DFT results

We ran PBEsol+DMFT on a neutral Ge-site vacancy in CaIrO3-type MnGeO3 (30-site supercell) (remark: not the ground state) and found that its largest lasting magnetic moment of any d shell in the paramagnetic regime is 4.841 Bohr magnetons and its largest unscreened (instantaneous) d-shell local moment is 4.856 Bohr magnetons.
When the (11-20) surface of BaSr2Ca4 (space group P3m1) (10.0 Å film) is calculated with HSE, the work function Φ is 2.6 eV.
When a neutral O-site vacancy (site 1 of 6) in TaNbO5 (tantalum niobium oxide) (space group C2, no. 5) (28-site supercell) is calculated with N12-SX, the theoretical largest E_g near the Fermi energy is 3.196 eV and the theoretical energy gap between occupied and unoccupied states is 1.124 eV.
We ran HSE on LaOs2B2 (lanthanum osmium boride) (space group Fddd, no. 70) and found that its electronic DOS in a window of about ±0.4 eV centered on the Fermi energy is 0.312 states/eV per atom.
When Ca2Al2O5 (space group Ima2) is calculated with r²SCAN, the cell volume per atom is 11 Å3/atom.
We ran GGA-PBEsol on Pd substituting for Hf in hafnon (HfSiO4) (1 of 8 replaced) and found that its theoretical largest E_g near the Fermi energy is 3.581 eV and its theoretical energy gap between occupied and unoccupied states is 0.848 eV. In the lab, undoped HfSiO4 (amorphous) shows a band gap of 6.0 eV.
When intermetallic NiAg3Cu2Al8 (space group Pm, no. 6) is calculated with mBEEF (remark: doubtful: it includes the strain energy of another functional's geometry), the ΔH_mix relative to Ag2CuAl4 (R3m) and Ni2CuAl4 (R3m) is 13.39 meV per atom.
We ran r²SCAN on Ba2GaSe (space group P21/m) and found that its unit-cell parameter a is 4.777 Å, its cell parameter along the b axis is 4.544 Å, its cell length c is 13.91 Å, its crystal density is 4.728 g/cm^3, its average nearest-neighbour interatomic distance is 3.138 Å and its mean Ga–neighbor distance (2 nearest neighbors) is 2.650 Å.
We ran MS-B86bl on Hf2ZrC2N (space group Cm, no. 8) (remark: doubtful: it includes the strain energy of another functional's geometry) and found that its enthalpy of formation is -1.3 eV/atom.
When AgMnTiS4 (silver manganese titanium sulfide) (space group Imma, no. 74) is calculated with HSEsol, the maximum local spin moment is 3.815 Bohr magnetons.
When intermetallic La3Cu (space group Imm2, no. 44) is calculated with PET-MAD-S 1.6 (machine-learned potential), the enthalpy of formation is 0.0 eV/atom.
When the (110) surface of Ta3W5 (space group P4/mmm) (9.0 Å film) is calculated with r²SCAN, the average nearest-neighbour interatomic distance is 2.698 Å, the film thickness t from the outermost nuclear positions is 6.742 Å and the minimum distance between any two atoms is 2.646 Å.
When the (11-20) surface plane of In2GaN3 (indium gallium nitride) (space group P-3m1, no. 164) (9.6 Å thick film) is calculated with r²SCAN, the average nearest-neighbour interatomic distance is 2.084 Å, the film thickness t from the outermost nuclear positions is 8.385 Å and the minimum distance between any two atoms is 1.901 Å.
We ran r2SCAN+rVV10 on a neutral Ar interstitial defect in intermetallic Ag14InSn (space group P4/mmm, no. 123) (32-site supercell) and found that its electronic DOS in a window of about ±0.4 eV centered on the Fermi energy is 0.263 states/eV per atom.
When a neutral Ir antisite on the Al site in Zr2Ir2NiCuAl2 (space group P-4m2, no. 115) (32-site supercell) is calculated with DFT-LDA, the electronic DOS in a window of about ±0.4 eV centered on the Fermi energy is 0.586 states/eV per atom.
We ran HSE on the (100) surface plane of Na2CrO4 (sodium chromium oxide) (space group I-42m, no. 121) (13.8 Å thick film) and found that its theoretical bandgap energy is 4.3 eV.